Task: estimate the r2SCAN+SOC result for Ba4Mg3Cd (space group P4/mmm).
Answer: computed E_gap 0.00 eV

Q: What does HSE06 give for an atomically thin sheet of HfSn2Se6 (at the lattice parameters of HfSn2S6)?
A: The computed E_gap is 0.93 eV.

Q: What does GW (G0W0 from r2SCAN) give for TiAs2O6F2 (space group P-3m1)?
A: The computed E_gap is 4.81 eV.

Q: What does DD-RSH-CAM give for Ba2TiO4 (space group I4/mmm)?
A: The computed E_gap is 4.48 eV.

Q: What does HSE06 give for Sc3SbIn2F14 (space group Imm2)?
A: The computed E_gap is 5.02 eV.

Q: What does HSE06 give for CaMgPb2P4 (space group Ama2)?
A: The computed E_gap is 0.00 eV.

Task: estimate the PBEsol result for BaLuAgS3 (space group Cmcm) (+0.5% biaxial strain in the (001) plane).
Answer: computed E_gap 1.46 eV

Q: What does r2SCAN give for NbVB2 (space group P21/m) (P21/m order with 40% unlike pairs)?
A: The computed E_gap is 0.00 eV.

Task: estimate the HSE06 result for AgCuCoSn (space group Pmmm) (strained +4.5% in shear between [010] and [100]).
Answer: computed E_gap 0.00 eV

Q: What does HISS give for ZrNi6Zn (space group P-6m2)?
A: The computed E_gap is 0.00 eV.

Q: What does LDA give for TiSnPtTe6 (space group Cm) (-1.2% biaxial strain parallel to (010))?
A: The computed E_gap is 0.00 eV.

Q: What does HSE06 give for Mg5Zn (space group Amm2) (+3% biaxial strain parallel to (100))?
A: The computed E_gap is 0.00 eV.

Q: What does r2SCAN give for TiRh2Al5 (space group Cm) (+0.8% [001] uniaxial strain)?
A: The computed E_gap is 0.00 eV.

Q: What does r2SCAN give for Fe3Co5 (space group Pmmm)?
A: The computed E_gap is 0.00 eV.

Task: estimate the HSE06 result for BeCd4Se3Te2 (space group Imm2).
Answer: computed E_gap 1.40 eV

Task: estimate the HSE06 result for Mn4Rh4Ir3PtSi4 (space group P-43m).
Answer: computed E_gap 0.00 eV